Simulation summary

polar o-Hf0.5Zr0.5O2 with 3.12% of the cations replaced by Ba and 1.56% of the O sites left vacant as compensation ((001) film, biaxial strain ε = -3%, one quasi-random cation arrangement in a Zr16Hf15BaO63 cell) was studied in r2SCAN+rVV10, where its average Born effective charge of Ba equals 2.89 e, its average Born effective charge of Hf equals 5.24 e, its average Born effective charge of Zr equals 5.31 e and its average Born effective charge of O equals -2.64 e.